First-principles data

compound & space group & case & theory & remark & ω$_{max}$(Γ) [cm^-1] \\
\hline
TaAl$_3$ & Pm-3m, no. 221 & - & r2SCAN meta-GGA & without LO-TO splitting & 346 \\
Ge$_3$Si$_2$ & R-3m, no. 166 & +4.5% equibiaxial strain in (0001) & PET-OMAD-S (machine-learned potential) & without LO-TO splitting & 420 \\
ScWN3 & Pm & - & DFT (PBEsol) & without LO-TO splitting & 908 \\
CdZn5Se6 & P3m1 & - & DFT (PBEsol) & without LO-TO splitting & 240 \\
SrCuSeF & P4/nmm, no. 129 & uniaxially strained by +1% along [110] & DFT (PBEsol) & without LO-TO splitting & 304 \\
MgZn$_5$S$_2$Te$_4$ & P3m1, no. 156 & at 6 GPa & SevenNet-l3i5+D3(BJ) (machine-learned potential) & without LO-TO splitting & 408 \\
HfZrSnN & P-6m2, no. 187 & - & DFT (PBEsol) & without LO-TO splitting & 533 \\
Sr$_2$Cd$_3$O$_5$ & Immm, no. 71 & in the unit cell of Sr$_2$Zn$_3$O$_5$ & DFT (PBEsol) & without LO-TO splitting & 788 \\
CuPSe & Pnma, no. 62 & - & PET-OMAD-S (machine-learned potential) & without LO-TO splitting & 420 \\
Zn$_2$Hg$_2$SeTe$_3$ & P3m1, no. 156 & - & Stillinger-Weber (force field) & without LO-TO splitting & 272 \\
V$_3$Ru & Immm, no. 71 & - & HSE06 hybrid DFT & without LO-TO splitting & 341 \\
ScPd$_5$As & P4/mmm, no. 123 & - & HSE06 hybrid DFT & without LO-TO splitting & 242 \\
Ba4PbTeSe4 & I4/m & - & DFT (PBEsol) & without LO-TO splitting & 133 \\
CdAl4P4Te & R3m & - & r2SCAN meta-GGA & without LO-TO splitting & 453 \\
InCl$_2$Br & C2/m, no. 12 & [010], [001] shear strain component = +3% & r2SCAN+D3(BJ) & without LO-TO splitting & 282 \\
L12 CrNi$_3$ & - & uniaxially strained by -1% along [001] & SevenNet-l3i5 (machine-learned potential) & without LO-TO splitting & 287 \\